Simulation summary

1. a free-standing (111) film of 3 cation layers cut from non-polar orthorhombic (Pbcn) ZrO2, indexed on a 5.0 × 5.6 × 5.2 Å cell, bare: r2SCAN+rVV10 (remark: not checked against measurements; the Pbcn crystal isn't quite a minimum; it may have no barrier to the lower form; only metastable) mean cation–anion bond length in cation layer 1 (numbered from the higher-vacuum-level side) 2.060 Å, mean cation–anion bond length in cation layer 2 (numbered from the higher-vacuum-level side) 2.102 Å, mean cation–anion bond length in cation layer 3 (numbered from the higher-vacuum-level side) 2.086 Å
2. isolated slab with 6 metal-atom layers built from bulk P42/nmc HfO2 in the (001) orientation, indices based on a 3.6 × 3.6 × 5.2 Å unit cell, Cl substituted for 1 O per 25 Å² on each face, 2 Cl per O removed: r2SCAN+rVV10 (remark: not checked against measurements; it may have no barrier to the lower form; only metastable) average bond distance in metal layer 1 counting inward from the surface (mean of top and bottom) 2.181 Å, average bond distance in metal layer 2 counting inward from the surface (mean of top and bottom) 2.146 Å, average bond distance in metal layer 3 counting inward from the surface (mean of top and bottom) 2.154 Å
3. a free-standing (010) film of 10 cation layers cut from β (C2/m) Ga2O3, indexed on a 12.2 × 3.0 × 5.8 Å cell, in-plane lattice relaxed, with areas as cut, bare: r2SCAN+rVV10 (remark: not checked against measurements) average bond distance in metal layer 1 counting inward from the surface (mean of top and bottom) 1.916 Å, average bond distance in metal layer 2 counting inward from the surface (mean of top and bottom) 1.895 Å, average bond distance in metal layer 3 counting inward from the surface (mean of top and bottom) 1.927 Å, average bond distance in metal layer 4 counting inward from the surface (mean of top and bottom) 1.927 Å, average bond distance in metal layer 5 counting inward from the surface (mean of top and bottom) 1.927 Å